{"formula": "AgTiS2", "sg": "R-3m", "xc": "r2SCAN", "average imaginary part of the interband relative permittivity (800–2500 nm)": 7.7}
{"formula": "tetragonal NiRhAu2 intermetallic", "sg": "P4mm, #99", "xc": "r2SCAN", "average imaginary part of the interband relative permittivity (800–2500 nm)": 55}
{"formula": "Mg2Pd3Au3", "sg": "Pmmm", "xc": "r2SCAN", "average imaginary part of the interband relative permittivity (800–2500 nm)": 29}
{"formula": "Ta2IrSe6", "sg": "C2/m", "xc": "r²SCAN+rVV10", "average imaginary part of the interband relative permittivity (800–2500 nm)": 4.2}